Computed values

At the r2SCAN meta-GGA level, FeB-type TiSi (Pnma) shows a DOS within ~0.2 eV of E_F of 0.275 states/eV per atom.
At the GGA-PBEsol level, TiPdSi2 (Pmc21) shows a DOS within ~0.2 eV of E_F of 0.431 states/eV per atom.
At the GGA-PBEsol level, a (0001)-oriented hcp iron surface (P63/mmc) (3.8 Å slab) (remark: doubtful) shows a DOS within ~0.2 eV of E_F of 1.931 states/eV per atom.
According to GGA-PBEsol, the (100) surface plane of Co2C (dicobalt carbide) (Pnnm) (6.5 Å slab) has a DOS within ~0.2 eV of E_F of 0.999 states/eV per atom, a degree of spin polarisation around E_F of -51.69 % and a maximum spin magnetic moment on a single atom of 0.819 Bohr magnetons.
According to PBE+D3(BJ), an atomically thin sheet of NbS2 (niobium disulfide) (P63/mmc) (3-layer slab) has a DOS within ~0.2 eV of E_F of 0.832 states/eV per atom.
At the DFT-LDA level, the (010) surface of WP2 (Cmc21) (22.4 Å film) shows a DOS within ~0.2 eV of E_F of 0.297 states/eV per atom.
At the DFT-LDA level, a (110)-oriented Al2NiCo surface (P4/mmm) (11.9 Å slab) shows a DOS within ~0.2 eV of E_F of 0.569 states/eV per atom.
At the r2SCAN meta-GGA level, a (10-10)-oriented Cr2Ta surface (P63/mmc) (8.4 Å slab) (remark: doubtful) shows a DOS within ~0.2 eV of E_F of 1.159 states/eV per atom.